Computed values

| compound | case | functional | remark | V_5 − V_4 (mean electrostatic potential at each layer's atoms, layers numbered from the bottom) [mV] | interlayer charge transfer (electrons moving from layer 4 up to layer 5) [×10¹² cm⁻²] |
|---|---|---|---|---|---|
| 5-layer stack of WSe2 in AbA CaC AbA CaC AcA stacking | sites labeled bottom to top, uppercase for anions and lowercase for cations | r²SCAN+rVV10 | not checked against measurements | -6.8 | 0.11 |